1. AlV4W (F-43m, No. 216): r2SCAN+SOC calculated E_g 0.0 eV
2. Pt5IrWMo (Cm, No. 8), 2 + 2 superlattice: r2SCAN density of states N(E) averaged over approximately E_F ± 0.4 eV 0.736 states/eV per atom